We ran r2SCAN-D4/SMD//B3LYP-D4 on hydrolysis of the Sc–O bond in the Sc2O3 cluster model Sc(OH)F(H2O)-OSc(OH)2(H2O) by H2O in aqueous solution (hydrolytic cleavage in neat water with 3 additional explicit waters) (remark: this method missed its lab check; includes the metal's uptake of water; the metal may hold too few waters; forms with a further bridge, which can be much lower, were left out) and found that its relative Gibbs energy of the pre-reactive complex (25 °C, separated reactants as zero) is -55.8 kJ mol⁻¹, its ΔG(separated reactants → TS) at 25 °C for Sc–O rupture is -17.0 kJ mol⁻¹ and its Gibbs free energy of the product complex relative to the separated reactants at 25 °C is -40.8 kJ mol⁻¹.
We ran ωB97M-V/C-PCM//B3LYP-D4 on the aqueous cleavage of the Al-O bond of Al(OH)2(H2O)-OSi(OH)3 (a cluster model of a silicate of Al) by acid hydrolysis with H3O⁺ (hydrolytic pathway, 1 M etchant, 3 added explicit waters) (remark: this method missed its lab check; includes the metal's uptake of water; the metal may hold too few waters; forms with a further bridge, which can be much lower, were left out) and found that its relative Gibbs energy of the pre-reactive complex (25 °C, separated reactants as zero) is -20.2 kJ mol⁻¹, its ΔG(separated reactants → TS) at 25 °C for Al–O rupture is 17.3 kJ mol⁻¹ and its Gibbs free energy of the product complex relative to the separated reactants at 25 °C is 8.7 kJ mol⁻¹.
We ran r2SCAN-D4/SMD//B3LYP-D4 on Ge-H bond cleavage in GeH(SiH3)(OH)-H (SiGe cluster model) by aqueous HF2⁻ (associative pathway, 3 additional explicit waters, etchant concentration 1 mol/L) (remark: this method missed its lab check) and found that its relative Gibbs energy of the pre-reactive complex (25 °C, separated reactants as zero) is 15.3 kJ mol⁻¹, its first transition-state Gibbs energy referenced to infinitely separated reactants (germanium–fluorine bond formation and 2 hydrogen transfers, 25 °C) is 38.7 kJ mol⁻¹, its G(adduct intermediate) − G(separated reactants) at 25 °C is 30.3 kJ mol⁻¹, its free energy of the second transition state (Ge–H bond breaking and hydrogen transfer) with respect to the isolated reactants at 25 °C is 97.5 kJ mol⁻¹ and its Gibbs free energy of the product complex relative to the separated reactants at 25 °C is -13.0 kJ mol⁻¹.
We ran ωB97M-V/C-PCM//B3LYP-D4 on the aqueous oxidation of the Si-Si bond of SiH2(OH)-Si(SiH3)2GeH3 (a cluster model of SiGe) by HO2⁻ (3 additional explicit water molecules, 1 M etchant, stepwise oxidation) (remark: this method missed its lab check) and found that its relative Gibbs energy of the pre-reactive complex (25 °C, separated reactants as zero) is -13.0 kJ mol⁻¹, its ΔG of TS1 for Si-O bond formation at 25 °C with respect to the separate reactants is 11.4 kJ mol⁻¹, its G(adduct intermediate) − G(separated reactants) at 25 °C is -6.8 kJ mol⁻¹, its relative Gibbs energy of TS2 at 25 °C (forming Si-O, breaking Si-Si and O-O, transferring H, separated reactants = 0) is -4.6 kJ mol⁻¹ and its Gibbs free energy of the product complex relative to the separated reactants at 25 °C is -516.3 kJ mol⁻¹.
We ran PBE0-D3(BJ)/SMD//B3LYP-D4 on H3PO4-assisted hydrolysis of the Ge–Ge bond in the germanium cluster model GeH2(GeH3)-GeH3 in aqueous solution (adduct-free direct pathway, 1 M etchant, 3 added explicit waters) (remark: this method missed its lab check) and found that its relative Gibbs energy of the pre-reactive complex (25 °C, separated reactants as zero) is 23.2 kJ mol⁻¹, its Gibbs energy at 25 °C of transition state 1 (Ge–O formation with Ge–Ge scission) with respect to the infinitely separated reactants is 179.2 kJ mol⁻¹, its relative Gibbs energy ΔG of the intermediate (bond cleaved, incoming group bound to the central atom, 25 °C, separated reactants as zero) is 157.6 kJ mol⁻¹ and its Gibbs free energy of the product complex relative to the separated reactants at 25 °C is 53.6 kJ mol⁻¹.
When Si–N bond cleavage by HF2⁻ at SiF2-NH in the SiF2NH(SiH2NH)2 ring (silicon nitride cluster model) in aqueous solution (associative pathway, 3 additional explicit waters, etchant concentration 1 mol/L) is calculated with ωB97M-V/SMD//B3LYP-D4 (remark: this method missed its lab check), the relative Gibbs energy of the pre-reactive complex (25 °C, separated reactants as zero) is 26.9 kJ mol⁻¹, the Gibbs free energy of the first transition state (Si-F bond formation and H transfer) relative to the separated reactants at 25 °C is 41.5 kJ mol⁻¹, the free-energy difference at 25 °C (first intermediate, an adduct, minus separated reactants) is 15.6 kJ mol⁻¹, the Gibbs energy change from the separated reactants to transition state 2 (formation of the Si–O bond accompanied by hydrogen transfer) at 25 °C is 58.9 kJ mol⁻¹, the second-intermediate free energy referenced to the free reactants (adduct, 25 °C) is -5.9 kJ mol⁻¹ and the Gibbs energy of the third activated complex (breaking of the Si-N bond and transfer of H) minus that of the separated reactants at 25 °C is 6.4 kJ mol⁻¹.
When the wet-etch step in which H3PO4 in water breaks the Si-O bond of the SiO2 cluster model Si(OSiH3)F2-OSiH3 (associative pathway, 3 additional explicit waters, etchant concentration 1 mol/L) is calculated with r2SCAN-D4/SMD//B3LYP-D4 (remark: this method missed its lab check), the relative Gibbs energy of the pre-reactive complex (25 °C, separated reactants as zero) is 21.6 kJ mol⁻¹, the free-energy difference at 25 °C (first intermediate, an adduct, minus separated reactants) is 33.8 kJ mol⁻¹, the second-intermediate free energy referenced to the free reactants (adduct, 25 °C) is 49.6 kJ mol⁻¹, the relative Gibbs energy of TS3 (Si-O scission, 25 °C, separated reactants = 0) is 54.8 kJ mol⁻¹ and the Gibbs free energy of the product complex relative to the separated reactants at 25 °C is 33.3 kJ mol⁻¹.
We ran PBE0-D3(BJ)/SMD//B3LYP-D4 on the reaction of the MoO3 model cluster MoO2(OH)-OMoO2OH with two molecules of HF in water that breaks the Mo–O bond (microsolvated by 3 additional H2O, c(preassociated etchant) = 1 mol/L, entering ligand first adds to the metal center) (remark: this method missed its lab check; includes the metal's uptake of water; the metal may hold too few waters; forms with a further bridge, which can be much lower, were left out) and found that its relative Gibbs energy of the pre-reactive complex (25 °C, separated reactants as zero) is 9.7 kJ mol⁻¹, its ΔG of TS1 for Mo-F bond formation at 25 °C with respect to the separate reactants is 27.7 kJ mol⁻¹, its free energy of intermediate 1 (bond not yet cleaved, new ligand other than water bound to the metal) at 25 °C with respect to the separated reactants is -2.5 kJ mol⁻¹, its Gibbs energy change from the separated reactants to transition state 2 (formation of the Mo–F bond accompanied by hydrogen transfer) at 25 °C is 8.9 kJ mol⁻¹, its free energy of intermediate 2, with the bond unbroken and a new non-aqua ligand on the metal centre, relative to the isolated reactants at 25 °C is -11.3 kJ mol⁻¹ and its ΔG(TS3, H transfer) vs. separated reactants at 25 °C is 1.4 kJ mol⁻¹.
When the aqueous oxidation of the Ga-P bond of Ga(OH)2(H2O)-PH2 (a cluster model of GaP) by H2O2 (3 further explicit waters, etchant at 1 mol/L, multistep oxidation) is calculated with PBE0-D3(BJ)/SMD//B3LYP-D4 (remark: this method missed its lab check; includes the metal's uptake of water; the metal may hold too few waters), the relative Gibbs energy of the pre-reactive complex (25 °C, separated reactants as zero) is -16.7 kJ mol⁻¹, the Gibbs energy of the first transition state relative to the separated reactants (P-O forms, O-O breaks and 2 H transfers, 25 °C) is 84.7 kJ/mol, the Gibbs energy of the first intermediate relative to the separated reactants (with the bond whole and no new group other than water on the metal after the oxidant has split, 25 °C) is -325.7 kJ/mol, the Gibbs free energy of TS2 (Ga–O bond formation) relative to the separated reactants at 25 °C is -300.0 kJ mol⁻¹, the Gibbs energy of the second intermediate relative to the separated reactants (with the bond whole and a new group other than water on the metal after the oxidant has split, 25 °C) is -310.3 kJ/mol and the Gibbs free energy of the product complex relative to the separated reactants at 25 °C is -337.4 kJ mol⁻¹.
When the aqueous cleavage of the Si-N bond of Si(NH2)3-N(CH3)2 (a cluster model of SiCN) by acid hydrolysis with H3O⁺ (3 further explicit waters, etchant at 1 mol/L, associative path) is calculated with LC-ωPBE-D3(BJ)/SMD//B3LYP-D4 (remark: this method missed its lab check), the relative Gibbs energy of the pre-reactive complex (25 °C, separated reactants as zero) is -44.3 kJ mol⁻¹, the ΔG of TS1 for Si-O bond formation at 25 °C with respect to the separate reactants is -15.9 kJ mol⁻¹, the free-energy difference at 25 °C (first intermediate, an adduct, minus separated reactants) is -26.1 kJ mol⁻¹, the Gibbs energy ΔG at 25 °C of transition state 2 (3 hydrogen transfers) referenced to infinitely separated reactants is -14.5 kJ mol⁻¹, the second-intermediate free energy referenced to the free reactants (adduct, 25 °C) is -97.6 kJ mol⁻¹ and the Gibbs energy of the third activated complex (breaking of the Si-N bond and transfer of H) minus that of the separated reactants at 25 °C is -58.3 kJ mol⁻¹.
We ran PBE0-D3(BJ)/SMD//B3LYP-D4 on the wet-etch step in which HF in water breaks the Ga-P bond of the GaP cluster model Ga(OH)2(H2O)-PH2 (extra explicit waters: 3, etchant: 1 M, path: new group binds to the metal first) (remark: this method missed its lab check; includes the metal's uptake of water; the metal may hold too few waters) and found that its relative Gibbs energy of the pre-reactive complex (25 °C, separated reactants as zero) is -20.3 kJ mol⁻¹, its Gibbs energy of the first transition state relative to the separated reactants (Ga-F forms, Ga-O breaks and 3 H transfers, 25 °C) is 21.5 kJ/mol, its free energy of intermediate 1 (bond not yet cleaved, new ligand other than water bound to the metal) at 25 °C with respect to the separated reactants is -37.4 kJ mol⁻¹, its ΔG of TS2 vs. separated reactants (H transfer, 25 °C) is 26.5 kJ mol⁻¹, its free energy of intermediate 2, with the bond unbroken and a new non-aqua ligand on the metal centre, relative to the isolated reactants at 25 °C is -9.5 kJ mol⁻¹ and its Gibbs free energy of the product complex relative to the separated reactants at 25 °C is -27.2 kJ mol⁻¹.
When the aqueous oxidation of the Si-H bond of SiH-H on an edge of a ten-atom cage cut from silicon and capped with H, as on a (100) face (a cluster model of silicon) by HO2⁻ (3 additional explicit water molecules, 1 M etchant, stepwise oxidation) is calculated with r2SCAN-D4/SMD//B3LYP-D4 (remark: this method missed its lab check), the relative Gibbs energy of the pre-reactive complex (25 °C, separated reactants as zero) is 28.6 kJ mol⁻¹, the ΔG of TS1 for Si-O bond formation at 25 °C with respect to the separate reactants is 34.7 kJ mol⁻¹, the G(adduct intermediate) − G(separated reactants) at 25 °C is 10.6 kJ mol⁻¹, the ΔG(TS2) vs. separated reactants (O–H formation, Si–H and O–O scission, H transfer, 25 °C) is 30.7 kJ mol⁻¹ and the Gibbs free energy of the product complex relative to the separated reactants at 25 °C is -413.6 kJ mol⁻¹.
We ran ωB97M-V/C-PCM//B3LYP-D4 on the aqueous oxidation of the Si-Si bond of SiH-Si across the dimer of a nine-atom cage cut from Si(100) and capped with H (a cluster model of silicon) by peracetic acid (oxidation in a single elementary step, 1 molar etchant, 3 more waters included explicitly) (remark: this method missed its lab check) and found that its relative Gibbs energy of the pre-reactive complex (25 °C, separated reactants as zero) is 37.4 kJ mol⁻¹, its Gibbs energy of the transition state relative to the separated reactants (2 Si-O bonds form, Si-Si breaks, O-O breaks and 4 H transfers, 25 °C) is 126.5 kJ/mol and its Gibbs free energy of the product complex relative to the separated reactants at 25 °C is -447.1 kJ mol⁻¹.
We ran LC-ωPBE-D3(BJ)/SMD//B3LYP-D4 on the aqueous oxidation of the Si-Si bond of SiH2-SiH2 in the ring SiH2(SiH2)3 (a cluster model of amorphous silicon) by H2O2 (oxidation in a single elementary step, 1 molar etchant, 3 more waters included explicitly) (remark: this method missed its lab check) and found that its relative Gibbs energy of the pre-reactive complex (25 °C, separated reactants as zero) is 27.9 kJ mol⁻¹, its Gibbs energy of the transition state relative to the separated reactants (2 Si-O bonds form, Si-Si breaks, O-O breaks and 3 H transfers, 25 °C) is 137.2 kJ/mol and its Gibbs free energy of the product complex relative to the separated reactants at 25 °C is -498.1 kJ mol⁻¹.
We ran ωB97M-V/C-PCM//B3LYP-D4 on the aqueous cleavage of the Si-Ge bond of SiF3-GeH3 (a cluster model of SiGe) by OH⁻ (3 further explicit waters, etchant at 1 mol/L, associative path) (remark: this method missed its lab check) and found that its relative Gibbs energy of the pre-reactive complex (25 °C, separated reactants as zero) is 40.9 kJ mol⁻¹, its free-energy difference at 25 °C (first intermediate, an adduct, minus separated reactants) is 12.2 kJ mol⁻¹, its second-intermediate free energy referenced to the free reactants (adduct, 25 °C) is -76.5 kJ mol⁻¹, its relative Gibbs energy of TS3 (Si-Ge scission, 25 °C, separated reactants = 0) is -30.9 kJ mol⁻¹, its ΔG(INT3) vs. separated reactants (bond broken, new group on the center, 25 °C) is -49.9 kJ mol⁻¹ and its Gibbs energy of the fourth intermediate relative to the separated reactants (with the bond broken and a new group on the center, 25 °C) is -53.7 kJ/mol.
We ran r2SCAN-D4/SMD//B3LYP-D4 on acid hydrolysis of the Si–N bond in the silicon nitride cluster model Si(NH2)3-NH2 by H3O⁺ in aqueous solution (associative pathway, 3 additional explicit waters, etchant concentration 1 mol/L) (remark: this method missed its lab check) and found that its relative Gibbs energy of the pre-reactive complex (25 °C, separated reactants as zero) is -32.6 kJ mol⁻¹, its ΔG of TS1 for Si-O bond formation at 25 °C with respect to the separate reactants is -6.4 kJ mol⁻¹, its free-energy difference at 25 °C (first intermediate, an adduct, minus separated reactants) is -26.6 kJ mol⁻¹, its Gibbs energy ΔG at 25 °C of transition state 2 (3 hydrogen transfers) referenced to infinitely separated reactants is -25.1 kJ mol⁻¹, its second-intermediate free energy referenced to the free reactants (adduct, 25 °C) is -98.1 kJ mol⁻¹ and its relative Gibbs energy of TS3 (Si-N scission, 25 °C, separated reactants = 0) is -56.9 kJ mol⁻¹.
We ran r2SCAN-D4/SMD//B3LYP-D4 on the aqueous cleavage of the Si-O bond of Si(OH)2F-OSiH3 (a cluster model of SiO2) by acid hydrolysis with H3O⁺ (3 further explicit waters, etchant at 1 mol/L, associative path) (remark: this method missed its lab check; probably too high, as the hydronium must stay beside the bond) and found that its relative Gibbs energy of the pre-reactive complex (25 °C, separated reactants as zero) is 26.2 kJ mol⁻¹, its free-energy difference at 25 °C (first intermediate, an adduct, minus separated reactants) is 57.4 kJ mol⁻¹, its Gibbs energy ΔG at 25 °C of transition state 2 (2 hydrogen transfers) referenced to infinitely separated reactants is 74.8 kJ mol⁻¹, its second-intermediate free energy referenced to the free reactants (adduct, 25 °C) is 73.0 kJ mol⁻¹, its relative Gibbs energy of TS3 (Si-O scission, 25 °C, separated reactants = 0) is 77.1 kJ mol⁻¹ and its Gibbs free energy of the product complex relative to the separated reactants at 25 °C is 49.6 kJ mol⁻¹.
When the aqueous cleavage of the Ga-P bond of Ga(OH)2(H2O)-PH2 (a cluster model of GaP) by water (4 further explicit waters, in pure water, hydrolysis) is calculated with LC-ωPBE-D3(BJ)/SMD//B3LYP-D4 (remark: this method missed its lab check; includes the metal's uptake of water; the metal may hold too few waters), the relative Gibbs energy of the pre-reactive complex (25 °C, separated reactants as zero) is -10.4 kJ mol⁻¹, the Gibbs energy of the first transition state relative to the separated reactants (2 H transfers, 25 °C) is 49.8 kJ/mol, the relative Gibbs free energy of the intermediate at 25 °C (bond not yet cleaved, nothing new on the metal centre apart from water, separated reactants = 0) is 7.5 kJ mol⁻¹ and the Gibbs free energy of the product complex relative to the separated reactants at 25 °C is -14.0 kJ mol⁻¹.
When Si(OSiH3)(SiH3)2-H + HF(aq) (Si–H cleavage, Si native oxide cluster model) (associative pathway, 3 additional explicit waters, etchant concentration 1 mol/L) is calculated with DLPNO-CCSD(T)/CBS//B3LYP-D4 plus ωB97M-V/SMD solvation (remark: this method missed its lab check), the relative Gibbs energy of the pre-reactive complex (25 °C, separated reactants as zero) is 33.8 kJ mol⁻¹, the first transition-state Gibbs energy referenced to infinitely separated reactants (silicon–fluorine bond formation and 2 hydrogen transfers, 25 °C) is 69.8 kJ mol⁻¹, the G(adduct intermediate) − G(separated reactants) at 25 °C is 56.9 kJ mol⁻¹, the free energy of the second transition state (Si–H bond breaking and hydrogen transfer) with respect to the isolated reactants at 25 °C is 84.8 kJ mol⁻¹ and the Gibbs free energy of the product complex relative to the separated reactants at 25 °C is -52.3 kJ mol⁻¹.
When aqueous Si–H oxidation of SiH2F-H with HO2⁻ as the oxidizing agent (3 additional explicit water molecules, 1 M etchant, stepwise oxidation) is calculated with DLPNO-CCSD(T)/CBS//B3LYP-D4 plus ωB97M-V/SMD solvation (remark: this method missed its lab check), the relative Gibbs energy of the pre-reactive complex (25 °C, separated reactants as zero) is 30.5 kJ mol⁻¹, the G(adduct intermediate) − G(separated reactants) at 25 °C is -30.6 kJ mol⁻¹, the ΔG(TS2) vs. separated reactants (O–H formation, Si–H and O–O scission, H transfer, 25 °C) is 23.3 kJ mol⁻¹ and the Gibbs free energy of the product complex relative to the separated reactants at 25 °C is -473.2 kJ mol⁻¹.
We ran ωB97M-V/SMD//B3LYP-D4 on the aqueous-phase attack of the HF2⁻ ion that cleaves the Si–N bond of Si(NHSiH3)2(OH)-NHSiH3 (a cluster representing silicon nitride) (associative pathway, 3 additional explicit waters, etchant concentration 1 mol/L) (remark: this method missed its lab check) and found that its relative Gibbs energy of the pre-reactive complex (25 °C, separated reactants as zero) is 19.0 kJ mol⁻¹, its ΔG of TS1 for Si-F bond formation at 25 °C with respect to the separate reactants is 53.8 kJ mol⁻¹, its free-energy difference at 25 °C (first intermediate, an adduct, minus separated reactants) is 24.9 kJ mol⁻¹, its Gibbs energy ΔG at 25 °C of transition state 2 (2 hydrogen transfers) referenced to infinitely separated reactants is 45.8 kJ mol⁻¹, its second-intermediate free energy referenced to the free reactants (adduct, 25 °C) is -5.1 kJ mol⁻¹ and its relative Gibbs energy of TS3 (Si-N scission, 25 °C, separated reactants = 0) is 2.9 kJ mol⁻¹.
When the aqueous cleavage of the Si-O bond of SiF3-OSiH3 (a cluster model of SiO2) by water (3 further explicit waters, in pure water, associative path) is calculated with r2SCAN-D4/SMD//B3LYP-D4 (remark: this method missed its lab check), the relative Gibbs energy of the pre-reactive complex (25 °C, separated reactants as zero) is 18.3 kJ mol⁻¹, the ΔG of TS1 for Si-O bond formation at 25 °C with respect to the separate reactants is 25.6 kJ mol⁻¹, the free-energy difference at 25 °C (first intermediate, an adduct, minus separated reactants) is 3.8 kJ mol⁻¹, the second-intermediate free energy referenced to the free reactants (adduct, 25 °C) is -4.0 kJ mol⁻¹, the Gibbs energy of the third activated complex (breaking of the Si-O bond and transfer of H) minus that of the separated reactants at 25 °C is 24.0 kJ mol⁻¹ and the Gibbs free energy of the product complex relative to the separated reactants at 25 °C is 5.9 kJ mol⁻¹.
We ran LC-ωPBE-D3(BJ)/SMD//B3LYP-D4 on the wet-etch step in which H3PO4 in water breaks the Si-N bond of the SiBN cluster model Si(NH2)3-NHBH2 (associative pathway, 3 additional explicit waters, etchant concentration 1 mol/L) (remark: this method missed its lab check) and found that its relative Gibbs energy of the pre-reactive complex (25 °C, separated reactants as zero) is -14.9 kJ mol⁻¹, its Gibbs free energy of the first transition state (Si-O bond formation and H transfer) relative to the separated reactants at 25 °C is 16.6 kJ mol⁻¹, its free-energy difference at 25 °C (first intermediate, an adduct, minus separated reactants) is -78.6 kJ mol⁻¹, its ΔG of TS2 vs. separated reactants (H transfer, 25 °C) is 14.0 kJ mol⁻¹, its second-intermediate free energy referenced to the free reactants (adduct, 25 °C) is 12.6 kJ mol⁻¹ and its relative Gibbs energy of TS3 (Si-N scission, 25 °C, separated reactants = 0) is 19.6 kJ mol⁻¹.
We ran ωB97M-V/C-PCM//B3LYP-D4 on the aqueous cleavage of the Ge-Ge bond of Ge(GeH3)(OH)2-GeH3 (a cluster model of germanium) by water (helped by HF) (3 further explicit waters, etchant at 1 mol/L, direct path with no adduct) (remark: this method missed its lab check) and found that its relative Gibbs energy of the pre-reactive complex (25 °C, separated reactants as zero) is 17.2 kJ mol⁻¹, its Gibbs energy of the first transition state relative to the separated reactants (Ge-O forms, Ge-Ge breaks and 3 H transfers, 25 °C) is 148.2 kJ/mol, its relative Gibbs energy ΔG of the intermediate (bond cleaved, incoming group bound to the central atom, 25 °C, separated reactants as zero) is 152.4 kJ mol⁻¹, its Gibbs energy ΔG at 25 °C of transition state 2 (2 hydrogen transfers) referenced to infinitely separated reactants is 166.5 kJ mol⁻¹ and its Gibbs free energy of the product complex relative to the separated reactants at 25 °C is 20.6 kJ mol⁻¹.